Simulation summary

Task: estimate the DFT-r2SCAN result for Hf2GeSi3 (Pmmn).
Answer: volumetric mass density 8.57 g/cc, E$_{compound}$ − E$_{competing}$ phases 32 meV atom⁻¹, cohesive energy 5.64 eV atom⁻¹ and DOS at E$_{F}$ 0.20 per eV per atom

Task: estimate the r2SCAN+rVV10 result for Ra$_{3}$Pb$_{2}$O$_{3}$ (P4/nmm).
Answer: volumetric mass density 9.48 g/cc, E$_{compound}$ − E$_{competing}$ phases 22 meV atom⁻¹, cohesive energy 4.40 eV atom⁻¹ and DOS at E$_{F}$ 0.16 per eV per atom

Q: What does DFT-r2SCAN give for Cu$_{3}$Al$_{4}$AsS$_{6}$ (R3)?
A: The volumetric mass density is 3.54 g/cc, the E$_{compound}$ − E$_{competing}$ phases is 4 meV atom⁻¹ and the cohesive energy is 4.25 eV atom⁻¹.

Q: What does DFT-r2SCAN give for Ta$_{6}$Sn$_{3}$C$_{4}$ (P-6m2)?
A: The volumetric mass density is 12.17 g/cc, the E$_{compound}$ − E$_{competing}$ phases is 134 meV atom⁻¹, the cohesive energy is 7.18 eV atom⁻¹ and the DOS at E$_{F}$ is 0.30 per eV per atom.

Task: estimate the DFT-r2SCAN result for SrB$_{12}$O$_{19}$ (Pmn2$_{1}$).
Answer: volumetric mass density 3.47 g/cc, E$_{compound}$ − E$_{competing}$ phases 16 meV atom⁻¹ and cohesive energy 6.70 eV atom⁻¹

Q: What does r2SCAN+rVV10 give for CsNaCuTaTe$_{2}$Se$_{2}$ (Ama2)?
A: The volumetric mass density is 4.84 g/cc, the E$_{compound}$ − E$_{competing}$ phases is 47 meV atom⁻¹ and the cohesive energy is 3.94 eV atom⁻¹.

Q: What does r2SCAN+D4 give for dehydroxylated pyrophyllite (Al$_{2}$Si$_{4}$O$_{11}$)?
A: The volumetric mass density is 2.61 g/cc and the E$_{compound}$ − E$_{competing}$ phases is 52 meV atom⁻¹.

Q: What does DFT-r2SCAN give for Pt$_{4}$AgAu (P3m1)?
A: The volumetric mass density is 18.90 g/cc, the E$_{compound}$ − E$_{competing}$ phases is 31 meV atom⁻¹, the cohesive energy is 4.84 eV atom⁻¹ and the DOS at E$_{F}$ is 1.07 per eV per atom.